DFT results

Task: estimate the hybrid DFT (HSE06) result for In5AlAs4Sb2 (Pmm2, #25) (under +3.6% shear between [010] and [100]).
Answer: calculated minimum vertical band gap 0.222 eV

Q: What does DFT (r2SCAN) give for Co7Pd2 (P-31m, #162)?
A: The total magnetic moment per atom is 1.53 μB/atom.